At the r2SCAN level, CaMo (space group P4/nmm, no. 129) shows a net moment of 0.03 μB/atom.

At the r2SCAN level, Pt2GaB2 (space group R-3, no. 148) shows a net moment of 0.00 μB/atom.

According to r2SCAN+rVV10, CaHgSn (space group Pnma, no. 62) (remark: with spin-orbit coupling) has an energy above competing phases of 63 meV/atom.

At the r2SCAN+rVV10 level, AgAuCF6 (space group P-1, no. 2) shows a volume of 13.2 Å³/atom.

According to r2SCAN, TiAlSi2C3N (space group P3m1) has an energy of formation of -0.62 eV/atom.

At the r2SCAN level, Mn7C (space group I4/mmm) shows an energy of formation of 0.01 eV/atom.

According to r2SCAN, Ti6Ni5Ga (space group P-1, no. 2) has an energy of formation of -0.39 eV/atom.

At the r2SCAN+rVV10 level, Ru3Bi5 (space group Cmce, no. 64) shows an energy of formation of 0.06 eV/atom.

At the r2SCAN level, Hf4CrC5 (space group I4/m, no. 87) shows a shear modulus of 165 GPa and a Young's modulus of 399 GPa.

At the r2SCAN+U level, MgNiFe2Mo2O8 (space group C2/m, no. 12) shows an energy of formation of -1.92 eV/atom.

At the r2SCAN+U level, Cu2FeAlO5 (space group P1) shows a density of 5.26 g/cm³ and an energy above competing phases of 43 meV/atom.

At the r2SCAN level, Fe3Pd2Pt (space group Cmmm, no. 65) shows a volume of 13.8 Å³/atom.